protolytic cleavage of a ligand from NbF5 by CH3CH(CH3)OH yielding Nb(CH3CH(CH3)O)F4 and HF in the gas phase; r2SCAN-D4//ωB97X-D3(BJ) (remark: the same calculation in ωB97M-V missed its lab check on transition metals' reaction enthalpies); ΔH_rxn at 298 K 1.7 kJ mol⁻¹
In-substituted wurtzite AlN (16.7% cation-site substitution), film orientation (0001), -1% biaxial strain, Al40In8N48 simulation cell, one quasi-random structure; r2SCAN+rVV10 (remark: this method missed its lab check); optical dielectric constant normal to the c-axis 4.55; high-frequency relative permittivity ε_∞ along c 4.79
amorphous Na2Si2O5, reaction Na-O + H2O → Na-OH + H-O of one molecule with one Na-O bond, at one 2.23 Å bond picked as typical, with the attacked Na bonded to 5 O, and the leaving O to 1 Si and 3 Na at angles of 97°, 97° and 134° to the bond; PBE0-D3(BJ) on r2SCAN+rVV10 geometries (remark: a learned potential made the glass); computed zone-center band gap of the bare supercell before adding the molecule 6.20 eV; computed E_g (supercell, Γ, pre-reaction complex) 6.28 eV
amorphous Si3N4 film surface with NH2 and NH site densities of 4.3 and 4.3 nm⁻², respectively, reaction [C2H2N3]* + Hf(NMe2)4 → NMe2* + [C2H2N3]Hf(NMe2)3 (Hf(NMe2)4 = tetrakis(dimethylamido)hafnium) at a full inhibitor layer of 1,2,4-triazole (bound by triazole + NH2* → C2H2N3* + NH3; 3.4 per nm²), less one molecule per cell,, supercell area 1.16 nm², p_gas = 10 Pa; transition-state theory on HSE06-D3(BJ)//r2SCAN+rVV10 (remark: not checked against measurements; its edge-sharing tetrahedra may be unusually reactive; one patch of a glass that a learned potential made; the slab has a lower form; with estimated vibrations); log10(r_net / s⁻¹) per site at 150 °C, competing reactions neglected -15.5; log10(r_net / s⁻¹) per site at 250 °C, competing reactions neglected -13.6; log10(r_net / s⁻¹) per site at 350 °C, competing reactions neglected -12.3
gas-phase dissociative ionization e⁻ + SnF4(py) → SnF4⁺ + pyridine + 2 e⁻, py: pyridine; ωB97M-V//ωB97X-D3(BJ) (remark: not checked against measurements); minimum energy thermochemically required for the reaction at 0 K 15.32 eV
reaction Ru(C2H5)Cp(CO)2* + O* → Ru(cyclo[CCHCHCHCH])(C2H5)(CO)2* + OH* on Ru(10-15); harmonic transition-state theory on optB88-vdW//rev-vdW-DF2 (remark: the same calculation in rev-vdW-DF2 missed its lab check on barriers); common logarithm of the rate constant of the forward reaction in s⁻¹ per site, at 200 °C and unit coverages -1.7; common logarithm of the rate constant of the forward reaction in s⁻¹ per site, at 300 °C and unit coverages 0.8; common logarithm of the rate constant of the forward reaction in s⁻¹ per site, at 400 °C and unit coverages 2.5; log10 of the reverse reaction rate per site in s⁻¹ at unit coverages and 300 °C -8.8
the reaction Al(CH3)2* + TaBr5* → Al(CH3)2Br* + TaBr4* on Al-terminated Al3Ta(110); harmonic transition-state theory on r2SCAN+rVV10//rev-vdW-DF2 (remark: the same calculation in rev-vdW-DF2 missed its lab check on barriers; a lower minimum lies just before the saddle); common logarithm of the rate constant of the forward reaction in s⁻¹ per site, at 200 °C and unit coverages 11.7; common logarithm of the rate constant of the forward reaction in s⁻¹ per site, at 300 °C and unit coverages 11.8; common logarithm of the rate constant of the forward reaction in s⁻¹ per site, at 400 °C and unit coverages 11.8
the reaction Ti(NH)Cl3* → TiCl3* + NH* on N/Ti-terminated TiN(100); RPBE//rev-vdW-DF2 (remark: this method puts whole depositions too far uphill); reaction energy with each species adsorbed separately 1.68 eV
bare Rh(111) surface, C atom (in C2H6N; bonded to 3 H and N; one of 2 alike) of reacted Sn(NMe2)4 (split into C6H18N3Sn (on Rh) and C2H6N (on Rh)), surface coverage 1.01 nm⁻²; r2SCAN on r2SCAN+rVV10 geometries (remark: other products may be lower); C Bader charge (ground state) 0.34 e; Bader charge on C in the core-hole state, including the charge of the hole -0.76 e; adsorbate Bader electron gain in the core-hole state (overstates charge transfer) 0.66
pre-reaction complex of the gas-phase oxidative addition Mo(CO)5 + SiH2Cl2 → Mo(SiH2Cl)Cl(CO)5, multiplicity: singlet; r2SCAN-D4//ωB97X-D3(BJ) (remark: not checked against measurements); relative enthalpy ΔH at 298 K (isolated reactants taken as zero) -71.8 kJ mol⁻¹
non-crystalline HfO2 with 6.7 surface OH groups per square nanometer, (cyclopentadienyl)tris(dimethylamido)hafnium adsorbed on a full inhibitor layer of pivalic acid (bound by tBuCOOH + OH* → C5H9O2* + H2O; 3.3 per nm²), less one molecule per cell,, supercell area of 1.19 nm²; optB88-vdW//r2SCAN+rVV10 (remark: not checked against measurements; one patch of a glass that a learned potential made); molecular adsorption energy, E(surface + molecule) − E(surface) − E(molecule) -1.41 eV
the gas-phase dissociation Ga(allyl)2 → Ga(allyl) + allyl; B2GP-PLYP-D3(BJ)//ωB97X-D3(BJ) (remark: not checked against measurements); BDE at 0 K 0.64 eV
Si(001)-(2×1)-Cl surface with the in-plane lattice strained +3.0% from its unstrained value, reaction GeH4(g) + Cl* → H* + GeH3Cl(g) (exchange with a surface group; the two bonds swap partners) at a surface Si atom, surface supercell of 2.51 nm²; transition-state theory on RPBE//r2SCAN+rVV10 (remark: not checked against measurements); common logarithm of the barrier-crossing frequency per free site, in s⁻¹, from the gas at 1 Torr and 400 °C -13.0; common logarithm of the barrier-crossing frequency per free site, in s⁻¹, from the gas at 1 Torr and 600 °C -9.2; common logarithm of the barrier-crossing frequency per free site, in s⁻¹, from the gas at 1 Torr and 800 °C -6.8; common logarithm of the barrier-crossing frequency per free site, in s⁻¹, from the gas at 1 Torr and 1000 °C -5.1
HfZrO4 [Cmmm], interstitial Cr; r2SCAN; nearest-neighbour Cr–O distance, charge state +5 1.69 Å; nearest-neighbour Cr–O distance, charge state +4 1.83 Å; nearest-neighbour Cr–O distance, charge state 0 2.03 Å
amorphous In-Ga-Zn-O (In:Ga:Zn = 2:1:2), Ga atom (bonded to 4 O at 1.79 to 1.89 Å), quenched sample no. 4, free of defects; HSE06 on r2SCAN geometries (remark: such values missed their lab check; a learned potential made the glass); C_Q (e²qQ/h) of ⁷¹Ga 14.7 MHz
RhAl intermetallic [Pm-3m], under (112)[-1-11] shear, all other stress components relaxed; r2SCAN; lowest Christoffel eigenvalue ρv² over all propagation directions at 28% shear strain 26.3 GPa